Calculated properties

PBE+D3(BJ) predicts that a neutral V_Mo center in hexagonal MoNbS2Se2 (P-6m2) (24 atoms/cell) has a density of states within about 0.4 eV of the Fermi energy of 0.780 states/eV per atom.
PBE+rVV10L predicts that HfZr3C2N2 (C2) has a density of states within about 0.4 eV of the Fermi energy of 0.241 states/eV per atom.
GFN1-xTB (tight binding) gives a S_Se center (site 1 of 4) in orthorhombic NbW2MoSe8 (Pmm2) (1 in every 16 substituted) a density of states within about 0.4 eV of the Fermi energy of 0.375 states/eV per atom.
PW91 predicts that monoclinic TiMo3Ge8 (Pm) has a density of states within about 0.4 eV of the Fermi energy of 0.369 states/eV per atom.
DFT (r2SCAN) predicts that orthorhombic NbMoSe4 (Pmma) (remark: doubtful) has a density of states within about 0.4 eV of the Fermi energy of 0.489 states/eV per atom.
DFT-PBE gives a neutral Nb_Ta center in tetragonal Ta2NbC3 (I4/mmm) (30 atoms/cell) a density of states within about 0.4 eV of the Fermi energy of 0.316 states/eV per atom.
DFT-PBEsol predicts that Mg substituting for Au (next to 2 Ag, 6 Au and 4 Pd) in PdAu2Ag (P2/m) (6.25% Mg) has a density of states within about 0.4 eV of the Fermi energy of 0.322 states/eV per atom.
DFT (r2SCAN) predicts that monoclinic Ti3Al2N5 (C2/m) has a density of states within about 0.4 eV of the Fermi energy of 0.325 states/eV per atom.
DFT-PBE predicts that rhombohedral Hf5Al2C3 (R-3m) has a density of states within about 0.4 eV of the Fermi energy of 0.284 states/eV per atom.
PBE+D3(BJ) gives trigonal ordered Sn1.5Ge0.5C (P3m1) a density of states within about 0.4 eV of the Fermi energy of 0.232 states/eV per atom.
DFT (r2SCAN) gives a neutral V_La center in orthorhombic lanthanum diantimonide (LaSb2) (Cmce) (24 atoms/cell) (remark: doubtful) a density of states within about 0.4 eV of the Fermi energy of 0.435 states/eV per atom.
LAK gives molybdenum (Mo) a density of states within about 0.4 eV of the Fermi energy of 0.562 states/eV per atom.